Simulation summary

DFT (PBEsol) gives a two-dimensional structure of PbCl2 (fixed PbBr2 cell) a mean distance to the nearest neighbour of 2.905 Å, a height between the outermost atoms of 2.874 Å and a mean distance from the Cl site to its 3 nearest neighbours of 2.905 Å.

r2SCAN meta-GGA gives Cu2PbO2 (C2/c) (+1.12% shear strain between [001] and [010]) a mean distance to the nearest neighbour of 1.935 Å, a shortest distance from Pb to its first shell of neighbours of 2.276 Å and a longest distance from Pb to its first shell of neighbours of 2.494 Å.

DFT (PBE) gives NaSb3O9 (P6/mmm) (+2% biaxial strain in the (0001) plane, other dimensions held) a mean distance to the nearest neighbour of 2.053 Å, a shortest distance from Na to its first shell of neighbours of 2.665 Å and a longest distance from Na to its first shell of neighbours of 2.665 Å.

DFT (PBEsol) predicts that a two-dimensional structure of GeSe (-2% in-plane biaxial strain) has a mean distance to the nearest neighbour of 2.509 Å, a height between the outermost atoms of 2.690 Å, a shortest distance from Se to its first shell of neighbours of 2.509 Å and a longest distance from Se to its first shell of neighbours of 2.885 Å.

DFT (PBE) predicts that Al2InN3 (P3m1, #156) (uniaxial [11-20] strain of +3%, laterally clamped) has a mean distance to the nearest neighbour of 1.944 Å, a shortest distance from Al to its first shell of neighbours of 1.879 Å and a longest distance from Al to its first shell of neighbours of 2.009 Å.

DFT (PBE) predicts that Hf2TiC3 (P-3m1) (+1.5% biaxial strain in the (0001) plane, other dimensions held) has a mean distance to the nearest neighbour of 2.289 Å, a shortest distance from Ti to its first shell of neighbours of 2.255 Å and a longest distance from Ti to its first shell of neighbours of 2.255 Å.

DFT (PBE) predicts that NiZrGe2 (Pmn2_1, #31) (+1.5% biaxial strain parallel to (001), zero out-of-plane strain) has a mean distance to the nearest neighbour of 2.523 Å, a shortest distance from Ni to its first shell of neighbours of 2.453 Å and a longest distance from Ni to its first shell of neighbours of 2.506 Å.

DFT (PBEsol) predicts that rutile VO2 (P4_2/mnm, #136) (+2.4% biaxial strain parallel to (110), zero out-of-plane strain) has a mean distance to the nearest neighbour of 1.929 Å, a shortest distance from O to its first shell of neighbours of 1.920 Å and a longest distance from O to its first shell of neighbours of 1.985 Å.

DFT (PBEsol) gives ZrSiC2 (R3m, #160) (fixed NbSiC2 cell) a mean distance to the nearest neighbour of 1.923 Å and a mean distance from the Zr site to its 4 nearest neighbours of 2.100 Å.

DFT (PBEsol) predicts that TaTiC2 (R-3m, #166) (uniaxial [1-100] strain of +1.6%, laterally clamped) has a mean distance to the nearest neighbour of 2.187 Å, a shortest distance from Ta to its first shell of neighbours of 2.197 Å and a longest distance from Ta to its first shell of neighbours of 2.236 Å.

r²SCAN+D3(BJ) gives 2H-WS2 (P63/mmc) (-2.25% uniaxial strain along [11-20], other dimensions held) a mean distance to the nearest neighbour of 2.391 Å, a shortest distance from S to its first shell of neighbours of 2.391 Å and a longest distance from S to its first shell of neighbours of 2.407 Å.

DFT (PBE) gives Y2GeSiO7 (Cm, #8) (fixed La2GeSiO7 cell) a mean distance to the nearest neighbour of 1.842 Å and a mean distance from the Y site to its 6 nearest neighbours of 2.401 Å.